Simulation summary

Formula & Symmetry & System & Functional & Remark & Result \\
\hline
NiAgAl & Cmcm & - & optB88-vdW & doubtful: it relaxed to a cell whose proportions differ from the given one's by over 8% & density of states N(E) averaged over approximately E$_{F}$ ± 0.2 eV 0.383 states/eV per atom \\
ScNb$_{4}$Cu & P4/mmm & - & r2SCAN+SOC & - & density of states N(E) averaged over approximately E$_{F}$ ± 0.2 eV 0.975 states/eV per atom \\
β-MoGe$_{2}$ & I4/mmm & -3.6% axial strain along [100] at fixed cross-section & rSCAN & - & density of states N(E) averaged over approximately E$_{F}$ ± 0.2 eV 0.198 states/eV per atom; average electron speed at the Fermi level 4.166 10⁵ m/s; ΔE vs. the undeformed cell 22.26 meV per atom; uniaxial stress (+ tensile, − compressive) -13.51 GPa \\
Nb3Ir & Pm-3n & +1% biaxial strain in the (001) plane, other dimensions held & r2SCAN+SOC & - & density of states N(E) averaged over approximately E$_{F}$ ± 0.2 eV 0.565 states/eV per atom; ΔE vs. the undeformed cell 5.895 meV per atom; average in-plane stress (tensile positive) 5.452 GPa \\
Nb$_{3}$CrC$_{4}$ & Pm$\bar{3}$m & ε$_{biax}$ = +1% in the (001) plane & LDA (VWN) & - & density of states N(E) averaged over approximately E$_{F}$ ± 0.2 eV 0.411 states/eV per atom; spin polarisation in the vicinity of the Fermi level 9.54 %; highest spin moment of any atom 1.903 μ_B \\
VGa & Cmcm & cell parameters taken from TaGa & r2SCAN+rVV10 & - & density of states N(E) averaged over approximately E$_{F}$ ± 0.2 eV 0.470 states/eV per atom; average electron speed at the Fermi level 2.407 10⁵ m/s \\
TiPtPd2 & P4/mmm & on the lattice of HfPtPd2 & SCAN & - & density of states N(E) averaged over approximately E$_{F}$ ± 0.2 eV 0.333 states/eV per atom; average electron speed at the Fermi level 2.662 10⁵ m/s \\
Pd$_{4}$Ag$_{3}$ & I4/mmm & cell parameters taken from Au$_{4}$Ag$_{3}$ & GGA-PBEsol & - & density of states N(E) averaged over approximately E$_{F}$ ± 0.2 eV 1.007 states/eV per atom \\
AuInSb$_{2}$ & Pmm2 & - & r2SCAN meta-GGA & - & density of states N(E) averaged over approximately E$_{F}$ ± 0.2 eV 0.437 states/eV per atom; average electron speed at the Fermi level 8.584 10⁵ m/s; orientationally averaged unscreened plasma frequency 7.500 eV; product of resistivity and electron mean free path, averaged over directions 10.47 10⁻¹⁶ Ω m² \\
V$_{2}$CuC & R3m & - & HSE06 hybrid DFT & - & density of states N(E) averaged over approximately E$_{F}$ ± 0.2 eV 0.615 states/eV per atom; average electron speed at the Fermi level 3.425 10⁵ m/s \\
NbO & Pm$\bar{3}$m & ε$_{biax}$ = +3% in the (110) plane & r2SCAN+D3(BJ) & - & density of states N(E) averaged over approximately E$_{F}$ ± 0.2 eV 0.373 states/eV per atom; ΔE vs. the undeformed cell 32.89 meV per atom; average in-plane stress (tensile positive) 13.61 GPa \\
TaAl & I4$_{1}$/amd & - & MS2 & - & density of states N(E) averaged over approximately E$_{F}$ ± 0.2 eV 0.583 states/eV per atom; average electron speed at the Fermi level 4.948 10⁵ m/s \\
Hf$_{3}$InB & Pm$\bar{3}$m & - & r2SCAN meta-GGA & - & density of states N(E) averaged over approximately E$_{F}$ ± 0.2 eV 0.451 states/eV per atom; orientationally averaged unscreened plasma frequency 3.675 eV; product of resistivity and electron mean free path, averaged over directions 17.13 10⁻¹⁶ Ω m² \\
ZnPd$_{2}$Cu & Fm$\bar{3}$m & cell parameters taken from MgPd$_{2}$Cu & DFT-LDA & - & density of states N(E) averaged over approximately E$_{F}$ ± 0.2 eV 0.173 states/eV per atom; average electron speed at the Fermi level 9.563 10⁵ m/s \\
ZrTiPt & P4/nmm & - & r2SCAN-L & - & density of states N(E) averaged over approximately E$_{F}$ ± 0.2 eV 0.634 states/eV per atom \\
ZnScSe$_{2}$ & P4/mmm & - & GGA-PBEsol & - & density of states N(E) averaged over approximately E$_{F}$ ± 0.2 eV 0.411 states/eV per atom; average electron speed at the Fermi level 6.415 10⁵ m/s; modulus of rigidity (Hill average) 31.84 GPa; modulus of elasticity (Hill average) 84.27 GPa; C$_{11}$ 138.5 GPa; C$_{12}$ 61.13 GPa \\
TiZrMoSi6 & P2 & - & vdW-DF-cx & - & density of states N(E) averaged over approximately E$_{F}$ ± 0.2 eV 0.269 states/eV per atom \\
Ag$_{3}$Al$_{5}$ & P4mm & - & r2SCAN+SOC & - & density of states N(E) averaged over approximately E$_{F}$ ± 0.2 eV 0.257 states/eV per atom \\
Lu2Ga & I4/mmm & on the lattice of Y2Ga & r2SCAN meta-GGA & - & density of states N(E) averaged over approximately E$_{F}$ ± 0.2 eV 0.702 states/eV per atom; average electron speed at the Fermi level 3.911 10⁵ m/s; orientationally averaged unscreened plasma frequency 3.670 eV; ω$_{p}$ (basal plane) 4.225 eV; unscreened plasma frequency along c 2.168 eV; product of resistivity and electron mean free path, averaged over directions 18.86 10⁻¹⁶ Ω m² \\
ordered Hf$_{0.5}$Zr$_{1.5}$PtN & P3m1 & - & optB88-vdW & - & density of states N(E) averaged over approximately E$_{F}$ ± 0.2 eV 0.753 states/eV per atom \\
Hf$_{3}$Ru & Immm & - & optPBE-vdW & - & density of states N(E) averaged over approximately E$_{F}$ ± 0.2 eV 0.886 states/eV per atom; average electron speed at the Fermi level 3.315 10⁵ m/s \\
Sr$_{2}$CuO$_{3}$ & Immm & - & DFT-LDA & - & density of states N(E) averaged over approximately E$_{F}$ ± 0.2 eV 0.118 states/eV per atom \\
beta-LiAl & Fd-3m & +2.25% biaxial strain in the (110) plane & BLYP & - & density of states N(E) averaged over approximately E$_{F}$ ± 0.2 eV 0.181 states/eV per atom; average electron speed at the Fermi level 5.379 10⁵ m/s; ΔE vs. the undeformed cell 5.028 meV per atom; average in-plane stress (tensile positive) 2.130 GPa \\
Mo$_{2}$GaC & R$\bar{3}$m & cell parameters taken from Cr$_{2}$GaC & HSE06 hybrid DFT & - & density of states N(E) averaged over approximately E$_{F}$ ± 0.2 eV 0.770 states/eV per atom; average electron speed at the Fermi level 4.385 10⁵ m/s \\
NiAuSn & I4/mmm & - & vdW-DF3-opt1 & - & density of states N(E) averaged over approximately E$_{F}$ ± 0.2 eV 0.662 states/eV per atom \\
Mn3Cu & Pm-3m & on the lattice of Mn3Pt & HSE06 hybrid DFT & - & density of states N(E) averaged over approximately E$_{F}$ ± 0.2 eV 0.233 states/eV per atom; spin polarisation in the vicinity of the Fermi level -34.01 %; highest spin moment of any atom 3.919 μ_B \\
Nb5Zn & P-62m & on the lattice of Zr5Zn & HSE06 hybrid DFT & - & density of states N(E) averaged over approximately E$_{F}$ ± 0.2 eV 0.965 states/eV per atom \\
Li7Zn & Fm-3m & - & GGA-PBEsol & - & density of states N(E) averaged over approximately E$_{F}$ ± 0.2 eV 0.481 states/eV per atom \\
TaIr & P4/mmm & - & r2SCAN meta-GGA & - & density of states N(E) averaged over approximately E$_{F}$ ± 0.2 eV 0.701 states/eV per atom; average electron speed at the Fermi level 6.607 10⁵ m/s \\
ScPdAuSn & F-43m & - & optB86b-vdW & - & density of states N(E) averaged over approximately E$_{F}$ ± 0.2 eV 0.418 states/eV per atom; average electron speed at the Fermi level 6.463 10⁵ m/s \\
MoNbTaSi6 & #3 & - & LDA (VWN) & - & density of states N(E) averaged over approximately E$_{F}$ ± 0.2 eV 0.312 states/eV per atom \\
Ca$_{2}$AuZn$_{3}$ & Cm & - & r2SCAN meta-GGA & - & density of states N(E) averaged over approximately E$_{F}$ ± 0.2 eV 0.543 states/eV per atom; orientationally averaged unscreened plasma frequency 4.418 eV; product of resistivity and electron mean free path, averaged over directions 14.80 10⁻¹⁶ Ω m² \\